Calculated properties

hexagonal Mg2Ga in P-62m, #189 by r2SCAN => enthalpy of formation -0.2 eV atom⁻¹ [expt.: Mg2Ga (P-62c): formation enthalpy = -35.1 kJ/mol (referred to solid Mg and solid Ga)]
monoclinic NbMo3S8 in Cm, #8 by mBEEF (remark: doubtful: it includes the strain energy of another functional's geometry) => enthalpy of formation -0.9 eV atom⁻¹
Ag2ZnSiS4 in Pmn21 by HSE06 => enthalpy of formation -0.6 eV atom⁻¹
orthorhombic mercury selenide in Pmn2_1, #31 by PBEsol => enthalpy of formation -0.2 eV atom⁻¹ [expt.: HgSe (α, F-43m): formation enthalpy = -60 kJ/mol (298.15 K, third-law evaluation, gas flow vapour pressure)]
Nb2As3 in C2/m by PBEsol => enthalpy of formation -0.5 eV atom⁻¹
monoclinic Hf2ZrS2Se4 in C2/m, #12, two-dimensional (2D) nanosheet, 1 layer by MACE-MPA-0+D3(BJ) (machine-learned potential) => enthalpy of formation -1.4 eV atom⁻¹
hexagonal Nb2IrAl3 in P6_3/mmc, #194 by r2SCAN => enthalpy of formation -0.7 eV atom⁻¹
monoclinic CsCuTiSe3 in P2_1/m, #11 by PBEsol => enthalpy of formation -1.0 eV atom⁻¹